Computed values

Q: What does r2SCAN with HSE06 band edges give for a Li_i center in vanadia (V2O5) in No. 9 (at the chemical potential limit most favorable to the defect) (remark: further charges may be stable)?
A: The defect formation energy at the valence band maximum (q = +1) is -2.42 eV and the defect formation energy at the valence band maximum (q = 0) is 0.20 eV.

Q: What does r2SCAN+rVV10 with HSE06 band edges give for Mg on In's site in luzonite-type In3GaAs4 in P-43m (in the growth that favours it most)?
A: The defect formation energy at the valence band maximum (q = 0) is 0.83 eV and the defect formation energy at the valence band maximum (q = -1) is 0.85 eV.